Computed values

compound & space group & system & method & remark & result \\
\hline
GeBiSbSe$_4$ & - & 2D sheet & HSE06@PBE & - & computed E$_g$ (direct) 0.849 eV \\
Zn$_4$TeSe$_3$ & R3m, No. 160 & - & optB88-vdW & - & electron band mass 0.08 m₀ \\
Ga$_2$PSb & P$\bar{4}$m2, No. 115 & - & SevenNet-l3i5 (machine-learned potential) & - & bulk elastic modulus 58 GPa \\
ScCuF$_2$Br$_2$ & P4mm, No. 99 & - & DFT (LDA) & doubtful: it includes the strain energy of another functional's geometry & formation enthalpy -2.3 eV/atom \\
alpha-GeTe & R3m & +2.25% biaxial strain in the (0001) plane, other dimensions held & PET-OMAD-S (machine-learned potential) & - & lowest zone-center optical phonon frequency (negative if imaginary) 63.43 cm⁻¹ \\
Ir$_4$YSrC$_4$ & F222, No. 22 & - & revPBE & - & formation enthalpy 0.1 eV/atom \\
SrCaRu2O6 & I-42m & - & HSE06+D3(BJ)-ATM & - & largest atomic spin magnetic moment 1.134 Bohr magnetons \\
HgCd$_2$Mg$_2$Se$_5$ & P3m1, No. 156 & - & PET-MAD-S 1.6 (machine-learned potential) & - & V/N 28 Å^3/atom \\
V$_2$InTlO$_8$ & P$\bar{1}$, No. 2 & - & DFT (r2SCAN) & - & largest atomic spin magnetic moment 0.000 Bohr magnetons \\
Ru$_4$GeSi$_3$ & R3, No. 146 & (0001) biaxial strain, ε = -4.5% & DFT (r2SCAN) & doubtful: the gap is so narrow that the bands may be crossed or inverted & computed electronic band gap 0.1 eV \\
FeMg$_3$F$_8$ & Cmmm, No. 65 & under +5.4% shear between [010] and [100] & DFT-PBEsol & - & computed electronic band gap 0.2 eV \\
ZnCdGe$_4$O$_{10}$ & Amm2, No. 38 & (001) biaxial strain, ε = -1.6% & DFT-PBEsol & - & electron band mass 0.21 m₀ \\
SnHf$_3$O$_8$ & Amm2, No. 38 & - & DFT-PBEsol & - & V/N 11 Å^3/atom \\
TiNb$_3$N$_4$ & P$\bar{6}$m2, No. 187 & at the lattice parameters of Nb$_3$VN$_4$ & DFT-PBE & - & average nearest-neighbor distance ⟨d$_{NN}$⟩ 2.190 angstrom; mean bond length between the Ti site and its 6 nearest neighbours 2.168 angstrom \\
Ge$_2$InSb$_3$Se$_8$ & C222, No. 21 & - & MACE-MPA-0 (machine-learned potential) & - & V/N 26 Å^3/atom \\
GeHgTe2 & R-3m & - & PET-MAD-S 1.6 (machine-learned potential) & - & c$_{44}$ 9.49 GPa; VRH Poisson's ratio 0.359; longitudinal sound speed in the polycrystalline material 2.957 km/s; S-wave velocity of the polycrystalline material 1.388 km/s; elastic-constant Debye temperature T$_D$ 154.0 K \\